According to HSE06, HfLiNi4 (#216) has a calculated band gap Eg of 0.00 eV.

At the WC level, AuMnZr6 (#69) shows a calculated band gap Eg of 0.00 eV.

According to HSE06, CaZnTeSO8 (P3m1) has a calculated band gap Eg of 4.24 eV.

At the HSE06 level, CsRbNaAs (P63mc) (at 1 GPa) shows a calculated band gap Eg of 0.90 eV.

At the HSE06 level, As2Sc4Se3 (#12) shows a calculated band gap Eg of 0.71 eV.

According to r2SCAN, Ca2Cu2PAs (P-6m2) (remark: doubtful: the gap is so narrow that the bands may be crossed or inverted) has a calculated band gap Eg of 0.04 eV.

At the mBJ level, AgInTe3Zn (#8) shows a calculated band gap Eg of 0.91 eV.

According to LDA, BrFeKO6 (#149) (P = 5 GPa) (remark: doubtful: the gap is so narrow that the bands may be crossed or inverted) has a calculated band gap Eg of 0.03 eV.

At the r²SCAN+D3(BJ) level, C6H2Ga2Cl2O4 (P-1) shows a calculated band gap Eg of 1.53 eV.

At the r²SCAN+D3(BJ) level, BrI (Cmcm) (-3% biaxial strain in the (001) plane, other dimensions held) shows a calculated band gap Eg of 1.25 eV.

According to HSE06, C2In12NP3 (#1) (-1.2% (001) biaxial strain) has a calculated band gap Eg of 0.00 eV.

At the HSE06 level, Hg2MgSe6Zn3 (#25) (P = 2 GPa) shows a calculated band gap Eg of 1.43 eV.

At the HISS+SOC level, CuS4W (#13) (P = 6 GPa) shows a calculated band gap Eg of 0.00 eV.

At the HSE03 level, Hf2Te (#63) (at the lattice parameters of Ti2Te) shows a calculated band gap Eg of 0.00 eV.

At the optB88-vdW level, MgNi2O3 (#65) shows a calculated band gap Eg of 0.00 eV.

At the LDA level, MgO3V (#148) (ferromagnetic) shows a calculated band gap Eg of 0.00 eV.

According to RS-DDH, Ag2BiO4Sb (#5) has a calculated band gap Eg of 2.32 eV.

According to WC, T′-lanthanum cuprate (applied [001]–[110] shear of +5.4%) has a calculated band gap Eg of 0.00 eV.

At the TASK level, a sheet of Nb2S2SeTe shows a calculated band gap Eg of 0.00 eV.

According to GAM, HfK2Li2S4 (#12) (applied [010]–[001] shear of +2.25%) has a calculated band gap Eg of 1.72 eV.

According to PBEsol+SOC, β-iron(III) oxide has a calculated band gap Eg of 0.00 eV. In experiments on it, the band gap is 1.9 eV (β).

At the HSE06 level, W4Ru5Ag (C2/m) (on the lattice of Nb4Ru5Ag) shows a calculated band gap Eg of 0.00 eV.

According to HSE06, Ti2CoNiSi2 (R3m) (+3% biaxial strain in the (0001) plane, other dimensions held) has a calculated band gap Eg of 0.00 eV.

According to SOGGA, GeMn6Si3 (#160) has a calculated band gap Eg of 0.00 eV.